We ran CCSD(T)//ωB97X-D3(BJ) on the gas-phase formation of RuH(O)F₃ and SiF(CH₃)₃ from RuOF₄ and SiH(CH₃)₃ via ligand exchange (remark: not checked against measurements; a species has a lower, rearranged form) and found that its reaction enthalpy at 298 K is -197.6 kJ/mol.

When the gas-phase formation of RuH₄(O) and SiH₃F from RuH₃(O)F and SiH₄ via ligand exchange is calculated with PBE0-D3(BJ)//ωB97X-D3(BJ) (remark: not checked against measurements; a species has a lower, rearranged form), the reaction enthalpy at 298 K is -138.3 kJ/mol.

We ran r2SCAN-D4//ωB97X-D3(BJ) on the gas-phase protolysis V(N(CH3)2)4 + N2H4 → V(N(CH3)2)3(NH2NH) + HN(CH3)2 (remark: the same calculation in ωB97M-V missed its lab check on transition metals' reaction enthalpies) and found that its reaction enthalpy at 298 K is 0.7 kJ/mol.

We ran CCSD(T)//ωB97X-D3(BJ) on WO(NH₂)Cl₃ + NH₃ → WO(NH₂)₂Cl₂ + HCl (gas-phase protonolysis) (remark: the same calculation in ωB97M-V missed its lab check on transition metals' reaction enthalpies) and found that its reaction enthalpy at 298 K is 1.7 kJ/mol.

When the gas-phase protolysis B(CH3)2(OCH3) + CH3OH → B(CH3)(OCH3)2 + CH4 is calculated with PBE0-D3(BJ)//ωB97X-D3(BJ), the reaction enthalpy at 298 K is -131.3 kJ/mol.

We ran PBE0-D3(BJ)//ωB97X-D3(BJ) on the gas-phase ligand exchange Ti(N(CH3)2)2Cl2 + Si2H6 → TiH(N(CH3)2)Cl2 + CH3N(CH3)SiH2SiH3 (remark: not checked against measurements) and found that its reaction enthalpy at 298 K is 90.8 kJ/mol.

When Pt(CH₃O)₂F₄ + CH₃OH → Pt(CH₃O)₃F₃ + HF (gas-phase protonolysis) is calculated with r2SCAN-D4//ωB97X-D3(BJ) (remark: the same calculation in ωB97M-V missed its lab check on transition metals' reaction enthalpies; strong spin-orbit coupling is left out), the reaction enthalpy at 298 K is -41.7 kJ/mol.

When the gas-phase reaction Ru(EtCp)(dmpd) + SiH(NH2)3 → RuH(EtCp) + Si(NH2)3(CH(C(CH2)(CH3))2) (second reactant: a molecular model of a hydride on nitride; surface modeled: silicon nitride; dmpd: 2,4-dimethylpentadienyl) is calculated with ωB97M-V//ωB97X-D3(BJ) (remark: not checked against measurements), the reaction enthalpy at 298 K is 282.7 kJ/mol, the Gibbs energy of reaction at 100 °C and 1 bar is 264.2 kJ/mol, the Gibbs energy of reaction at 200 °C and 1 bar is 259.7 kJ/mol, the Gibbs energy of reaction at 300 °C and 1 bar is 255.2 kJ/mol and the Gibbs energy of reaction at 400 °C and 1 bar is 250.8 kJ/mol.